Simulation summary

formula & system & functional & remark & result \\
\hline
clean TiN (100) facet & reaction MoCl5 → MoCl4* + Cl* at a full inhibitor layer of benzotriazole (bound by benzotriazole → C6H4N3* + ½ H2; 5.0 per nm²), 1.78 nm² cell, gas at 10 Pa & transition-state theory on optB88-vdW//r2SCAN+rVV10 & not checked against measurements; from a constrained structure, not a true saddle; with estimated vibrations & log10 of the reactive sticking probability at 400 °C -34.6 \\
addition MoO$_{2}$Cl$_{2}$(g) + Si$_{2}$H$_{6}$(g) → MoO(SiH$_{3}$O)(SiH$_{3}$)Cl$_{2}$(g) & - & transition-state theory with Eckart tunneling on ωB97M-V//ωB97X-D3(BJ) & not checked against measurements; may be far slower at low pressure & log10 per-collision reaction probability (HPL, 100 °C) -23.4; log10 per-collision reaction probability (HPL, 200 °C) -19.6; log10 per-collision reaction probability (HPL, 300 °C) -17.2; log10 per-collision reaction probability (HPL, 400 °C) -15.4 \\
a-Si$_{3}$N$_{4}$ with an areal density of 4.3 per nm² for NH$_{2}$ and 4.3 per nm² for NH & reaction N-H* + MoCl5 → N-MoCl4* + HCl at a full inhibitor layer of dichlorodimethylsilane (bound by SiMe2Cl2 + H* → SiC2H6Cl* + HCl; 2.6 per nm²), 1.16 nm² cell, gas at 10 Pa & transition-state theory on HSE06-D3(BJ)//r2SCAN+rVV10 & not checked against measurements; from a constrained structure, not a true saddle; its edge-sharing tetrahedra may be unusually reactive; one patch of a glass that a learned potential made; the slab has a lower form; with estimated vibrations & log10 of the reactive sticking probability at 400 °C -5.9 \\
ligand-exchange pathway from IrF$_{6}$ + Zn(C$_{2}$H$_{5}$)$_{2}$ to Ir(C$_{2}$H$_{5}$)F$_{5}$ + Zn(C$_{2}$H$_{5}$)F in the gas phase & - & transition-state theory with Eckart tunneling on ωB97M-V//ωB97X-D3(BJ) & not checked against measurements; in ωB97M-V at 300 °C it's limited by collisions, so only an upper bound; one step's saddle wasn't found in DFT; overstated, as the saddle lies below the reactants; the pair may be trapped as a complex; strong spin-orbit coupling is left out & log10 per-collision reaction probability (HPL, 100 °C) 0.0; log10 per-collision reaction probability (HPL, 200 °C) 0.0; log10 per-collision reaction probability (HPL, 300 °C) 0.0; log10 per-collision reaction probability (HPL, 400 °C) 0.0 \\
gas-phase reaction CH3C(O)OH + Si(NH2)(OSiH3)3 → NH3 + Si(OSiH3)3(OC(O)(CH3)) & second reactant: a molecular model of an amino group on oxide; surface modeled: silicon oxynitride & transition-state theory with Eckart tunneling on ωB97M-V//ωB97X-D3(BJ) & not checked against measurements; overstated, as the saddle lies below the reactants & log10 per-collision reaction probability (HPL, 100 °C) -6.3; log10 per-collision reaction probability (HPL, 200 °C) -6.6; log10 per-collision reaction probability (HPL, 300 °C) -6.9; log10 per-collision reaction probability (HPL, 400 °C) -7.0 \\
clean Cu(111) & reaction C5HF6O2* + H2O → Hhfac + OH* at a full inhibitor layer of hexafluoroacetylacetone (enol) (bound by Hhfac → C5HO2F6* + ½ H2; 2.7 per nm²), 1.48 nm² cell, gas at 10 Pa & transition-state theory on optB88-vdW//r2SCAN+rVV10 & r2SCAN+rVV10 missed its lab check on layers' densities and losses & log10 of the reactive sticking probability at 250 °C -10.4 \\
clean W(110) & reaction Hf(NO3)4 → HfN4O12* (with its ring open) at a full inhibitor layer of (dimethylamino)trimethylsilane (bound by SiMe3(NMe2) → SiC5H14N* + ½ H2; 2.0 per nm²), 1.48 nm² cell, gas at 10 Pa & transition-state theory on optB88-vdW//r2SCAN+rVV10 & not checked against measurements; an upper limit; the inhibitors move aside, over an unknown barrier; with estimated vibrations & log10 of the reactive sticking probability at 250 °C 0.0 \\
amorphous Al$_{2}$O$_{3}$ with 7.2 OH/nm² & reaction [C4H9O3P]H* + Mo(NtBu)2(NMe2)2 → [C4H9O3P]Mo(NtBu)2(NMe2)* + HNMe2 (Mo(NtBu)2(NMe2)2 = bis(tert-butylimido)bis(dimethylamido)molybdenum) at a full inhibitor layer of butylphosphonic acid (bound by BuPO3H2 + OH* → PC4H10O3* + H2O; 5.4 per nm²), less one molecule per cell,, 1.11 nm² cell, gas at 10 Pa & transition-state theory on ωB97M-V//r2SCAN+rVV10 & not checked against measurements; an upper limit; one patch of a glass that a learned potential made; the reference layer relaxed to a lower form; the slab has a lower form; with estimated vibrations & log10 of the reactive sticking probability at 250 °C 0.0 \\
amorphous SiO$_{2}$ with 4.1 OH/nm² & reaction O-H* + ZrCp(NMe2)3 → O-Zr(C5H5)(NMe2)2* + HNMe2 (with further changes of bonds; ZrCp(NMe2)3 = (cyclopentadienyl)tris(dimethylamido)zirconium), 1.45 nm² cell, gas at 10 Pa & transition-state theory on r2SCAN+rVV10 & this method missed its lab check on sticking probabilities; an upper limit; no saddle was found; one patch of a glass that a learned potential made; the slab has a lower form & log10 of the reactive sticking probability at 250 °C 0.0 \\
Si(100)-(2×1), with one H on each dimer atom, carrying the product of Si-H* + RuCpEt(CO)2 → Si-RuEt(CO)2* + CpH & reaction RuEt(CO)2* + H2 → RuH(CO)2* + C2H6 (with further changes of bonds), 1.18 nm² cell, gas at 10 Pa & transition-state theory on rev-vdW-DF2//r2SCAN+rVV10 & not checked against measurements; a lower path may exist & log10 of the reactive sticking probability at 250 °C -3.2 \\
gas-phase reaction MoOF4 + cyclo[NHSiH2NHSiH2] → Mo(cyclo[NSiH2NHSiH2])(OH)F4 & second reactant: a molecular model of a silazane ring of two Si; surface modeled: silicon nitride & transition-state theory with Eckart tunneling on ωB97M-V//ωB97X-D3(BJ) & not checked against measurements; a structure keeps a stray imaginary mode & log10 per-collision reaction probability (HPL, 100 °C) -24.5; log10 per-collision reaction probability (HPL, 200 °C) -20.6; log10 per-collision reaction probability (HPL, 300 °C) -18.0; log10 per-collision reaction probability (HPL, 400 °C) -16.2 \\
gas-phase abstraction Ru(EtCp)(dmpd) + OH → Ru(cyclo[C(CH2CH2)CHCHCHCH])(dmpd) + H2O & dmpd: 2,4-dimethylpentadienyl & transition-state theory with Eckart tunneling on ωB97M-V//ωB97X-D3(BJ) & not checked against measurements; overstated, as the saddle lies below the reactants; the pair may be trapped as a complex & log10 per-collision reaction probability (HPL, 100 °C) -2.6; log10 per-collision reaction probability (HPL, 200 °C) -3.0; log10 per-collision reaction probability (HPL, 300 °C) -3.2; log10 per-collision reaction probability (HPL, 400 °C) -3.4 \\
ligand-exchange pathway from AlH(CH$_{3}$)$_{2}$ + Si$_{2}$H$_{6}$ to AlH$_{2}$(CH$_{3}$) + CH$_{3}$SiH$_{2}$SiH$_{3}$ in the gas phase & - & transition-state theory with Eckart tunneling on ωB97M-V//ωB97X-D3(BJ) & not checked against measurements & log10 per-collision reaction probability (HPL, 100 °C) -18.6; log10 per-collision reaction probability (HPL, 200 °C) -15.8; log10 per-collision reaction probability (HPL, 300 °C) -14.1; log10 per-collision reaction probability (HPL, 400 °C) -12.8 \\
gas-phase abstraction Ru(CH2CHCHCH2)(PhEt) + H → Ru(cyclo[C(CHCH3)CHCHCHCHCH])(CH2CHCHCH2) + H2 & PhEt: ethylbenzene & transition-state theory with Eckart tunneling on ωB97M-V//ωB97X-D3(BJ) & not checked against measurements & log10 per-collision reaction probability (HPL, 100 °C) -5.1; log10 per-collision reaction probability (HPL, 200 °C) -4.6; log10 per-collision reaction probability (HPL, 300 °C) -4.2; log10 per-collision reaction probability (HPL, 400 °C) -3.9 \\
amorphous MoO$_{3}$ slab with a surface OH density of 4.1 per nm², modeling the native oxide on molybdenum & reaction O-H* + Ru(acac)3 → O-Ru(acac)2* + Hacac (Ru(acac)3 = tris(acetylacetonato)ruthenium), 1.46 nm² cell, gas at 10 Pa & transition-state theory on HSE06-D3(BJ)//r2SCAN+rVV10 & r2SCAN+rVV10 missed its lab check on sticking probabilities; an upper limit; from a constrained structure, not a true saddle; one patch of a glass that a learned potential made; with estimated vibrations & log10 of the reactive sticking probability at 250 °C -5.2 \\
clean Mo(110) & reaction MoO2Cl2 → MoO2Cl* + Cl* at a full inhibitor layer of hexanethiol (bound by HexSH → C6H13* + S* + ½ H2; 2.6 per nm²), less one molecule per cell,, 1.54 nm² cell, gas at 10 Pa & transition-state theory on rev-vdW-DF2//r2SCAN+rVV10 & not checked against measurements; an upper limit; with estimated vibrations & log10 of the reactive sticking probability at 400 °C 0.0 \\